Calculated properties

1. Fe (space group Im-3m, #229), one carbon atom captured by a single vacancy, ferromagnetic: RPBE (remark: not checked against measurements) common logarithm of the vacancy content per matrix atom that puts half of the C in C–vacancy complexes at 100 °C -6.9, common logarithm of the vacancy content per matrix atom that puts half of the C in C–vacancy complexes at 400 °C -4.1, common logarithm of the vacancy content per matrix atom that puts half of the C in C–vacancy complexes at 800 °C -2.8
2. PtAl2 intermetallic (space group Fm-3m, #225), C bound to the Al vacancy: r2SCAN+rVV10 on rescaled r2SCAN geometries (remark: not checked against measurements; a lower, broken-up form of the interstitial isn't counted) common logarithm of the vacancy content per matrix atom that puts half of the C in C–vacancy complexes at 100 °C -17.0, common logarithm of the vacancy content per matrix atom that puts half of the C in C–vacancy complexes at 400 °C -9.9, common logarithm of the vacancy content per matrix atom that puts half of the C in C–vacancy complexes at 800 °C -6.6
3. TiSi (space group Pnma), C trapped at a vacancy of Ti: PBEsol on rescaled r2SCAN geometries (remark: not checked against measurements) common logarithm of the vacancy content per matrix atom that puts half of the C in C–vacancy complexes at 100 °C -5.9, common logarithm of the vacancy content per matrix atom that puts half of the C in C–vacancy complexes at 400 °C -3.3, common logarithm of the vacancy content per matrix atom that puts half of the C in C–vacancy complexes at 800 °C -2.0
4. Ni2Al3 (space group P-3m1), C trapped at a vacancy of Al, the lowest of the inequivalent Al sites: r2SCAN+rVV10 on rescaled r2SCAN geometries (remark: not checked against measurements) common logarithm of the vacancy content per matrix atom that puts half of the C in C–vacancy complexes at 100 °C -24.6, common logarithm of the vacancy content per matrix atom that puts half of the C in C–vacancy complexes at 400 °C -14.1, common logarithm of the vacancy content per matrix atom that puts half of the C in C–vacancy complexes at 800 °C -9.3
5. zirconium nitride (ZrN) (space group Fm-3m, #225), C bound to the Zr vacancy: RPBE on rescaled r2SCAN geometries (remark: not checked against measurements) common logarithm of the vacancy content per matrix atom that puts half of the C in C–vacancy complexes at 100 °C -11.4, common logarithm of the vacancy content per matrix atom that puts half of the C in C–vacancy complexes at 400 °C -6.3, common logarithm of the vacancy content per matrix atom that puts half of the C in C–vacancy complexes at 800 °C -3.9
6. Ni2Si (space group Pnma), C trapped at a vacancy of Si: RPBE on rescaled r2SCAN geometries (remark: not checked against measurements) common logarithm of the vacancy content per matrix atom that puts half of the C in C–vacancy complexes at 100 °C -16.3, common logarithm of the vacancy content per matrix atom that puts half of the C in C–vacancy complexes at 400 °C -9.5, common logarithm of the vacancy content per matrix atom that puts half of the C in C–vacancy complexes at 800 °C -6.3
7. TiSi2 (space group Fddd), C trapped at a vacancy of Ti: PBEsol on rescaled r2SCAN geometries (remark: not checked against measurements) common logarithm of the vacancy content per matrix atom that puts half of the C in C–vacancy complexes at 100 °C -7.2, common logarithm of the vacancy content per matrix atom that puts half of the C in C–vacancy complexes at 400 °C -4.3, common logarithm of the vacancy content per matrix atom that puts half of the C in C–vacancy complexes at 800 °C -3.0
8. CuAl2 intermetallic (space group I4/mcm, #140), C bound to the Cu vacancy: r2SCAN meta-GGA (remark: not checked against measurements) common logarithm of the vacancy content per matrix atom that puts half of the C in C–vacancy complexes at 100 °C -6.9, common logarithm of the vacancy content per matrix atom that puts half of the C in C–vacancy complexes at 400 °C -4.5, common logarithm of the vacancy content per matrix atom that puts half of the C in C–vacancy complexes at 800 °C -3.3
9. Mo (space group Im-3m), C trapped at a vacancy: r2SCAN meta-GGA (remark: not checked against measurements) common logarithm of the vacancy content per matrix atom that puts half of the C in C–vacancy complexes at 100 °C -22.9, common logarithm of the vacancy content per matrix atom that puts half of the C in C–vacancy complexes at 400 °C -12.8, common logarithm of the vacancy content per matrix atom that puts half of the C in C–vacancy complexes at 800 °C -8.2
10. nickel silicide (Ni3Si) (space group Pm-3m, #221), C bound to the Ni vacancy: r2SCAN meta-GGA (remark: not checked against measurements) common logarithm of the vacancy content per matrix atom that puts half of the C in C–vacancy complexes at 100 °C -8.3, common logarithm of the vacancy content per matrix atom that puts half of the C in C–vacancy complexes at 400 °C -5.0, common logarithm of the vacancy content per matrix atom that puts half of the C in C–vacancy complexes at 800 °C -3.6
11. V (space group Im-3m, #229), one carbon atom captured by a single vacancy: PBEsol on rescaled r2SCAN geometries (remark: not checked against measurements; run without spin, though r2SCAN would give the crystal moments) common logarithm of the vacancy content per matrix atom that puts half of the C in C–vacancy complexes at 100 °C -6.2, common logarithm of the vacancy content per matrix atom that puts half of the C in C–vacancy complexes at 400 °C -3.8, common logarithm of the vacancy content per matrix atom that puts half of the C in C–vacancy complexes at 800 °C -2.8
12. W (space group Im-3m, #229), one carbon atom captured by a single vacancy: PBEsol on rescaled r2SCAN geometries (remark: not checked against measurements) common logarithm of the vacancy content per matrix atom that puts half of the C in C–vacancy complexes at 100 °C -30.0, common logarithm of the vacancy content per matrix atom that puts half of the C in C–vacancy complexes at 400 °C -16.8, common logarithm of the vacancy content per matrix atom that puts half of the C in C–vacancy complexes at 800 °C -10.7